Computed values

| Formula | Space group | System | Functional | Remark | Result |
|---|---|---|---|---|---|
| amorphous indium gallium oxide with an atomic In:Ga ratio of 1:5 | - | hydroxyl's O at interstitial H (charge -1; with two electrons trapped on metals) | LAK on r²SCAN geometries | such values missed their lab check; a learned potential made the glass; some sites include a lasting rearrangement of the glass; most sites are probably less stable than at charge +1 | average magnitude of C_Q = e²qQ/h for ¹⁷O across 8 sites 5.91 MHz; unsigned ¹⁷O QCC (C_Q), min. over 8 sites 4.32 MHz; 8-site maximum of the magnitude of C_Q = eQV_zz/h for O-17 7.10 MHz; variability (1 SD) in the magnitude of the ¹⁷O QCC (C_Q) across 8 sites 0.94 MHz |
| clean In2O3(111) surface of the bixbyite phase | - | reaction InCl3(DME)* + 3 H* (on O) → In vacancy holding 3 H + InCl3(DME)(g) (DME = 1,2-dimethoxyethane) at a top In atom (originally bonded to 5 O), in-plane supercell area: 1.78 nm2 | RPBE//r²SCAN+rVV10 | not checked against measurements; a state may be metastable; the last uptake includes an O atom's return to its site | E_des of the etch product 0.72 eV |
| the aqueous cleavage of the Si-N bond of Si(NHSiH3)2(OH)-NHSiH3 (a cluster model of silicon nitride) by F⁻ with NH4⁺ | - | 3 further explicit waters, etchant at 1 mol/L, its parts already together, associative path | ωB97M-V/SMD//B3LYP-D4 | this method missed its lab check | ΔE_elec of the reactant complex vs. separated reactants -50.2 kJ mol⁻¹; electronic energy of TS1 (Si–F bond formation) relative to the isolated reactants 12.2 kJ mol⁻¹; electronic energy of the adduct intermediate relative to the separated reactants -47.6 kJ mol⁻¹; Eel(TS2, Si–N cleavage) − Eel(separated reactants) -31.2 kJ mol⁻¹; E_elec(PC) rel. to isolated reactants -58.8 kJ mol⁻¹ |
| model native oxide of Mo: a-MoO3, 4.1 OH nm⁻² | - | reaction [C4H9O3P]H* + HfCl4 → [C4H9O3P]HfCl3* + HCl at a full inhibitor layer of butylphosphonic acid (bound by BuPO3H2 + OH* → PC4H10O3* + H2O; 3.4 per nm²), in-plane cell area 1.46 nm², pressure of the gas 10 Pa | transition-state theory on HSE06-D3(BJ)//r²SCAN+rVV10 | not checked against measurements; a chelated product may be lower; a structure isn't fully relaxed; from a constrained structure, not a true saddle; one patch of a glass that a learned potential made; with estimated vibrations | log10 of net reaction events per site per second at 150 °C, disregarding competing reactions 4.2; log10 of net reaction events per site per second at 250 °C, disregarding competing reactions 4.1; log10 of net reaction events per site per second at 350 °C, disregarding competing reactions 4.1 |
| OH-terminated amorphous InGaZnO4 (6.9 OH nm⁻²) | - | N atom (bonded to 2 C, and to Zn of the surface) of intact adsorbed pyridine, coverage = 0.86/nm2 | r²SCAN on r²SCAN+rVV10 geometries | one small patch, and a learned potential made the glass; the surface is metastable, as it has a lower form; a bond of the surface opens | N Bader charge (ground state) -1.33 e; Q_Bader of N (final state, incl. core-hole charge) -1.21 e; change in adsorbate Bader electron population from the ground state to the core-hole state (overestimates electron transfer) 0.19 |
| 3C-SiC (space group F-43m) with 0.926% of the C atoms replaced by Te (4.5×10²⁰ cm⁻³) | - | periodically repeated neutral dopants, lattice constants fixed at the undoped r2SCAN values, no SOC | TASK on r²SCAN geometries | not checked against measurements | scattering potential of the dopant for conduction electrons (product of cell volume and r.m.s. matrix element, wave vector change 1.44 Å⁻¹, 0.00 eV from the band edge) 280 eV Å³ |
| amorphous indium zinc oxide with an atomic In:Zn ratio of 1:3 | - | O atom (neighbours Zn at 1.88 Å (which has 4 O), Zn at 2.02 Å (5 O), Zn at 2.06 Å (4 O), In at 2.32 Å (4 O); 3.4 Å from the defect) at an O vacancy (charge 0; the missing O was bonded to 1 In and 3 Zn; nearest metals Zn at 1.7 Å, In at 1.9 Å, Zn at 1.9 Å, Zn at 2.2 Å and Zn at 3.0 Å), 1 eV broadening, energies calibrated against the measured ZnO peak | r²SCAN with half a core hole | such values missed their lab check; a learned potential made the glass; it may ionize in a larger cell | O K-edge onset energy (σ = 0.25 Mb) 530.97 eV; normalized first moment of the O K-edge XAS spectrum over 528–548 eV 538.62 eV; position of the 1st of 3 absorption peaks at the O K edge 534.6 eV; O K-edge XAS peak position (peak 2 of 3) 536.4 eV; O K-edge absorption peak energy (3rd of 3 peaks) 540.3 eV |
| (0001) surface of rhenium carrying 1.0 Cl per nm² on the terrace | - | etch step *ReCl + *Cl → ReCl2(g) (the Re is an adatom, and takes Cl from the terrace), in-plane supercell area: 1.05 nm2 | RPBE//r²SCAN+rVV10 | not checked against measurements | ΔE to the adsorbed final state, prior to desorption 0.31 eV |
| porous organosilicate glass (SiCOH) with two methyl groups to three Si (modelled as Si27C18O45H54) | - | one H2O molecule, at one cell's bottleneck, centred 2.4 Å from the nearest atom of the undisturbed glass, closest contact H to H 2.32 Å | rev-vdW-DF2 on r²SCAN+rVV10 geometries | the same calculation in r2SCAN+rVV10 missed its lab check on average over such films; the glass is a bond-switching model; one of the path's saddles is unconfirmed, so the barrier may be too low; a lower path may be missing | Ea for permeation (highest transition state on the easiest route through the glass vs. the free gas) -0.18 eV; diffusion barrier (highest point on the lowest-barrier path through the glass, relative to the lowest-energy site) 0.26 eV |
| the reactant complex of the gas-phase abstraction In(CH3)3 + OH → In(CH2)(CH3)2 + H2O | - | doublet | PW6B95-D3(BJ)//ωB97X-D3(BJ) | not checked against measurements | relative enthalpy at 298 K (vs. separated reactants) -141.5 kJ mol⁻¹ |
| Au | Fm-3m | free-standing 1.47 nm diameter [111] nanowire, 69 atoms per repeat, 300 K, current along the wire | RPBE on rescaled r²SCAN geometries | not checked against measurements; the k-mesh may miscount a channel | ballistic conductance Gb with EF shifted by -0.2 eV 13.6 G₀; ballistic conductance Gb with EF shifted by -0.1 eV 12.1 G₀; ballistic conductance Gb with EF shifted by +0.1 eV 10.8 G₀; ballistic conductance Gb with EF shifted by +0.2 eV 12.2 G₀ |
| formation of cyclo[CCCHCHCCHCHCH]* and H* from cyclo[CCCH2CHCHCCHCH]* on the Rh(111) facet | - | - | rev-vdW-DF2 | not checked against measurements | energy of reaction with all species adsorbed separately -0.32 eV |
| zircon-type ZrSiO4 | - | vacancy on the zirconium sublattice (V_Zr), charge +1, spin 1/2, about C1 symmetry, nucleus: Zr with 8 O at 2.00 to 2.38 Å, 2.38 Å from the atom with the most spin | PBEsol on HSE06 geometries | the state is in doubt; the isotropic part is numerically unsure by about 3 MHz; the isotropic part lacks core polarization | ⁹¹Zr isotropic hyperfine coupling constant 6.24 MHz |
| gas-phase reaction GaMe2(CH2tBu) → GaMe2 + CH2tBu | - | - | r²SCAN-D4//PBE0-D3(BJ) | not checked against measurements | reaction enthalpy for bond cleavage at 298 K 278.1 kJ mol⁻¹ |
| reaction SnF3Cl(g) → SnF2Cl(g) + F(g) | - | - | r²SCAN-D4//ωB97X-D3(BJ) | not checked against measurements | bond strength (BDE, 0 K) 4.50 eV |
| β-Ga2O3 | C2/m | Al on Ga's site next to a vacancy of Ga, charge -1, spin 1, on the Ga site with 4 O at a mean 1.84 Å and the Ga site with 4 O at a mean 1.84 Å, about C2h symmetry, nucleus: Ga with 6 O at 1.92 to 2.09 Å, 1.97 Å from the atom with the most spin, mean of 4 alike | HSE06 | - | e²qQ/h for ⁶⁹Ga 11.9 MHz; ηQ 0.16; N↑ − N↓ in the atom's Voronoi cell -0.006 electrons; net s-electron spin within the atom's projector augmented-wave sphere -0.005 electrons; site-projected net spin of p character (PAW sphere) -0.007 electrons; Nd↑ − Nd↓ in the atom's PAW sphere 0.002 electrons |